zeta phase FeZn13
functional: HSE06
electronic DOS in a window of about ±0.4 eV centered on the Fermi energy: 0.208 states/eV per atom

Pt5Co2SiGe3 (P3m1, trigonal)
functional: LDA
electronic DOS in a window of about ±0.4 eV centered on the Fermi energy: 0.546 states/eV per atom

InSb (Pmna, orthorhombic)
functional: HSE06
electronic DOS in a window of about ±0.4 eV centered on the Fermi energy: 0.444 states/eV per atom

Ti4NbW3Cu4 (P-1), at 5 GPa
functional: HSE06
electronic DOS in a window of about ±0.4 eV centered on the Fermi energy: 0.494 states/eV per atom

NbPt (Pnma, orthorhombic), constrained to the NbCo lattice
functional: r2SCAN
electronic DOS in a window of about ±0.4 eV centered on the Fermi energy: 0.615 states/eV per atom
isotropic shear modulus μ (Hill approximation): 126.0 GPa
Hill-averaged Young's modulus: 348.0 GPa
Poisson's ratio (Hill): 0.381
vL (polycrystal): 6.160 km s⁻¹
polycrystalline shear wave velocity: 2.705 km s⁻¹

Mg4La2AuAg (Amm2, orthorhombic)
functional: r2SCAN
electronic DOS in a window of about ±0.4 eV centered on the Fermi energy: 0.596 states/eV per atom

FeIr2Al4 (I4/mmm, tetragonal)
functional: SCAN
electronic DOS in a window of about ±0.4 eV centered on the Fermi energy: 0.273 states/eV per atom

HfTa2VO8 (C222), at 12 GPa
functional: MS2
electronic DOS in a window of about ±0.4 eV centered on the Fermi energy: 0.195 states/eV per atom
spin polarization near EF: 72.78 %
highest spin magnetic moment among all atomic sites: 2.263 Bohr magnetons

HfMn2Zn3 (P4/mmm, tetragonal)
functional: LDA
electronic DOS in a window of about ±0.4 eV centered on the Fermi energy: 0.705 states/eV per atom
highest spin magnetic moment among all atomic sites: 3.049 Bohr magnetons

Sr2Ge3Se8 (C2/m, monoclinic)
functional: LDA
electronic DOS in a window of about ±0.4 eV centered on the Fermi energy: 0.348 states/eV per atom

Ti5In11 (P4mm, tetragonal)
functional: LDA
electronic DOS in a window of about ±0.4 eV centered on the Fermi energy: 0.584 states/eV per atom

La2Ni17 (R-3m), on the lattice of La2Fe17
functional: r2SCAN
electronic DOS in a window of about ±0.4 eV centered on the Fermi energy: 1.084 states/eV per atom
spin polarization near EF: -67.08 %
highest spin magnetic moment among all atomic sites: 0.608 Bohr magnetons

NbAg4 (C2/m, monoclinic), constrained to the VAg4 lattice
functional: r2SCAN-L
electronic DOS in a window of about ±0.4 eV centered on the Fermi energy: 0.808 states/eV per atom

Fe5Co5PtNi (Imm2), +1% biaxial strain in the (001) plane
functional: GAM
electronic DOS in a window of about ±0.4 eV centered on the Fermi energy: 0.696 states/eV per atom
spin polarization near EF: -63.21 %
highest spin magnetic moment among all atomic sites: 3.075 Bohr magnetons

IrCoCu2Al6 (P3m1, trigonal)
functional: optB88-vdW
electronic DOS in a window of about ±0.4 eV centered on the Fermi energy: 0.276 states/eV per atom

Fe2Sn (P-3m1), spins ferromagnetic
functional: PBEsol
electronic DOS in a window of about ±0.4 eV centered on the Fermi energy: 1.065 states/eV per atom
spin polarization near EF: -40.31 %
highest spin magnetic moment among all atomic sites: 2.619 Bohr magnetons

L12 ScGa3 (Pm-3m)
functional: HISS
electronic DOS in a window of about ±0.4 eV centered on the Fermi energy: 0.320 states/eV per atom

Ga7N2As3Sb2 (R3m, rhombohedral)
functional: r2SCAN+rVV10
electronic DOS in a window of about ±0.4 eV centered on the Fermi energy: 0.122 states/eV per atom

SrCu4Sn2 (I4/mcm, tetragonal), +2.4% (001) biaxial strain
functional: HSE06
electronic DOS in a window of about ±0.4 eV centered on the Fermi energy: 0.255 states/eV per atom
mean in-plane stress σ∥ (positive = tensile): 3.386 GPa

Fe2Mo (P6_3/mmc, hexagonal), +0.75% (11-20) biaxial strain
functional: MS2
electronic DOS in a window of about ±0.4 eV centered on the Fermi energy: 1.000 states/eV per atom
spin polarization near EF: 0.04 %
highest spin magnetic moment among all atomic sites: 1.548 Bohr magnetons

Hf2Ga3Si (Fddd, orthorhombic)
functional: r2SCAN
electronic DOS in a window of about ±0.4 eV centered on the Fermi energy: 0.594 states/eV per atom

Mo6Al7 (R-3m, rhombohedral), uniaxial [0001] strain of +1%
functional: HSE06
electronic DOS in a window of about ±0.4 eV centered on the Fermi energy: 0.434 states/eV per atom

HfZr4Se5Te5 (P3m1, trigonal), constrained to the HfTi4Se5Te5 lattice
functional: rev-vdW-DF2
electronic DOS in a window of about ±0.4 eV centered on the Fermi energy: 0.332 states/eV per atom

FeCoPd4Ni10 (C2/m, monoclinic), uniaxial [010] strain of -0.5%
functional: HSE03
electronic DOS in a window of about ±0.4 eV centered on the Fermi energy: 0.407 states/eV per atom
spin polarization near EF: -47.41 %
highest spin magnetic moment among all atomic sites: 3.422 Bohr magnetons